Computed values

formula, symmetry, case, theory, remark, energy of substitution [eV]
PtNi3Ge2Si2, Amm2, "Al substituting for Ni (10-fold site), 1 in 12", DFT (PBE), -, 1.71
LiBeIrCu, F-43m, "Pt incorporated on the Cu sublattice (Pt_Cu), 1 in 8", PET-OMAD-S (machine-learned potential), -, -1.02
Ti4GeSi7, C2, "Ta substituting for Ti (site 2 of 3), 1 in 8", DFT (PBE), -, 0.20
InGa2N3, P63mc, "Pb incorporated on the In sublattice (Pb_In), 1 in 6", DFT (PBE), doubtful: it includes the strain energy of another functional's geometry, 2.18
ordered Ge0.25Si0.75O2, P-4, "B incorporated on the Si sublattice (B_Si) (site 2 of 2), 1 in 6", DFT (PBEsol), doubtful: it includes the strain energy of another functional's geometry, 3.23
ordered Sn0.5Ge0.5O2, P-421m, "Al incorporated on the Sn sublattice (Al_Sn), 1 in 4", vdW-DF2, doubtful: it includes the strain energy of another functional's geometry, -3.44
orthorhombic Ag3Sn, -, "Pd incorporated on the Ag sublattice (Pd_Ag) (site 1 of 2), 1 in 24", r2SCAN meta-GGA, doubtful: it includes the strain energy of another functional's geometry, -0.77
Hf2PtNiGe2, P-4m2, "Ag incorporated on the Ni sublattice (Ag_Ni), 1 in 4", r2SCAN meta-GGA, doubtful: it includes the strain energy of another functional's geometry, 2.58
4H-ZnS, P63mc, "Cu incorporated on the Zn sublattice (Cu_Zn) (site 2 of 2), under +1.6% of biaxial strain in the (0001) plane, 1 in 16", MACE-MPA-0 (machine-learned potential), -, 1.47
NbMoS2Se2, P3m1, "As incorporated on the Se sublattice (As_Se) (next to 3 Mo), 1 in 8", MS2, doubtful: it includes the strain energy of another functional's geometry, 1.47
ordered HfGe0.5Si0.5O4, I-4, "Zr incorporated on the Hf sublattice (Zr_Hf) (site 1 of 2), 1 in 4", AM05, doubtful: it includes the strain energy of another functional's geometry, 0.29
rock salt ZrN, Fm-3m, "Ti incorporated on the Zr sublattice (Ti_Zr), 1 in 16", MACE-MPA-0 (machine-learned potential), -, 0.33
TaMoSe4, P-6m2, "Bi incorporated on the Se sublattice (Bi_Se) (next to 3 Mo), 1 in 16", rev-vdW-DF2, doubtful: it includes the strain energy of another functional's geometry, 2.19
ordered Ge0.625Si0.375, P1, "As incorporated on the Si sublattice (As_Si) (site 3 of 3), 1 in 12", optB86b-vdW, doubtful: it includes the strain energy of another functional's geometry, 0.63
ordered Mg0.5Cd0.5S, R-3m, "In incorporated on the Cd sublattice (In_Cd), 1 in 7", DFT (PBEsol), -, 0.44
SnPtS4, P-3m1, "Sb incorporated on the S sublattice (Sb_S) (next to 3 Pt), 1 in 16", PBE+D3(BJ), -, 0.74
beta-Si3N4, P63/m, "Al incorporated on the Si sublattice (Al_Si), 1 in 12", DFT (PBEsol), doubtful: it includes the strain energy of another functional's geometry, 1.45
MgSiN2, R-3m, "In substituting for Mg, 1 in 7", DFT (PBEsol), -, 6.03
Mg2TiSiO6, R3, "B incorporated on the Si sublattice (B_Si), 1 in 4", MACE-MPA-0+D3(BJ) (machine-learned potential), -, 2.15
double perovskite Ba2AgO6I, -, "Br incorporated on the I sublattice (Br_I), 1 in 4", DFT (PBE), doubtful: it includes the strain energy of another functional's geometry, 2.01
ordered ZnSe0.25S0.75, P-43m, "Ga incorporated on the Zn sublattice (Ga_Zn), 1 in 16", MACE-MPA-0 (machine-learned potential), -, 0.56
VSe2, -, "Sb incorporated on the vanadium sublattice (Sb_V) in a sheet, under +1.6% of biaxial strain in its plane, 1 in 12", MACE-MPA-0 (machine-learned potential), not the ground state, 2.77
ordered Hf0.5Zr0.5Se2, P-3m1, "Cl incorporated on the Se sublattice (Cl_Se) (site 4 of 4), 1 in 24", DFT-LDA, doubtful: it includes the strain energy of another functional's geometry, -0.76
ordered ZrS1.5Se0.5, P3m1, "I incorporated on the S sublattice (I_S) (site 1 of 3), 1 in 12", DFT (PBE), doubtful: it includes the strain energy of another functional's geometry, 0.57
cubic perovskite KMnF3, -, "Ni incorporated on the Mn sublattice (Ni_Mn), 1 in 8", DFT (PBEsol), -, 1.56
WMo3Se2Te6, P3m1, "Sb substituting for Te (site 4 of 6), 1 in 18", PET-MAD-S 1.6 (machine-learned potential), doubtful: it includes the strain energy of another functional's geometry, 0.78
SbVS4, P-6m2, "Ti substituting for V, 1 in 4", PBE+D3(BJ), -, -1.16
C15 YAl2, -, "Sn incorporated on the Al sublattice (Sn_Al), 1 in 16", PET-MAD-S 1.6 (machine-learned potential), -, 0.14
Ba2TiSnO6, Pmm2, "F substituting for O (site 5 of 5), 1 in 24", SevenNet-0 (machine-learned potential), -, -0.94
PaSO, F-43m, "As substituting for S, 1 in 8", r2SCAN meta-GGA, -, 2.09
PtPdGeSi, Pm, "Fe incorporated on the Pt sublattice (Fe_Pt) (site 2 of 2), 1 in 8", DFT (PBEsol), -, 0.53
Pt3TeSe5, P3m1, "P incorporated on the Se sublattice (P_Se) (site 3 of 5), 1 in 20", PET-OMat-S (machine-learned potential), doubtful: it includes the strain energy of another functional's geometry, 0.54